| Crystal | Space group | Theory | Remark | Net magnetic moment [μB/atom] |
|---|---|---|---|---|
| NiBeP | Pnma | r²SCAN | - | 0.00 |
| GaCrB2O6 | R-3 | r²SCAN | - | 0.30 |
| BiSb7O19 | Pc | r²SCAN | - | 0.00 |
| Ta5Co24 | I-43m | r²SCAN | - | 1.33 |
| ZnTiMoO6 | Pbcn | r²SCANh | - | 0.00 |
| Ga5Bi2 | R-3m | r²SCAN+D4 | - | 0.00 |
| BaIr2As2 | I4/mmm | r²SCAN | - | 0.00 |
| HfAs2S2 | R-3m | r²SCAN+rVV10 | - | 0.00 |
| Cu3Na3SeS2 | Cmcm | r²SCAN+rVV10 | - | 0.00 |
| R-MnO2 | - | r²SCAN+U | - | 0.00 |
| Ti2In2O7 | Fd-3m | HSE06 | - | 0.00 |
| W6ThS8 | R-3 | r²SCAN | - | 0.00 |
| SrGe2O5 | Cmce | r²SCAN | - | 0.00 |
| Ni3P | P-3c1 | r²SCAN | - | 0.00 |
| Cu2CaNaH6 | P4/mmm | r²SCAN | - | 0.00 |
| RhFeO3 | R-3 | r²SCAN+U | - | 0.00 |
| Pb4SrSe5 | P4/mmm | r²SCAN+rVV10 | - | 0.00 |
| Bi2Ge4Te5Se2 | Cm | r²SCAN+D4 | - | 0.00 |
| CH2O2F2·HF | P21 | r²SCAN+rVV10 | - | 0.00 |
| Cs2Te2S | P21 | r²SCAN+rVV10 | - | 0.00 |
| Au3PdH | R-3m | r²SCAN | - | 0.00 |
| Ni2SiO4 | Fd-3m | r²SCAN | - | 0.00 |
| Rb3NaEr2IO3F9 | R3m | r²SCAN | 4f moments left out | 0.00 |
| AlGaZnCu2Se5 | P1 | r²SCAN | - | 0.00 |
| Sn4GaInK2 | Cc | r²SCAN | - | 0.00 |
| AgCuCdSiSe4 | I-4 | HSE06 | - | 0.00 |
| Hg2MgEr | Fm-3m | r²SCAN | 4f moments left out | 0.00 |
| TcScLu2C4 | Immm | r²SCAN | - | 0.00 |
| W2TaGeSi5 | I4mm | r²SCAN | - | 0.00 |
| Na2N | Immm | optB86b-vdW | - | 0.00 |
| Ta7LaO19 | Amm2 | r²SCAN | - | 0.00 |
| Cu2BaSiTe4 | I-42m | r²SCAN+rVV10 | - | 0.00 |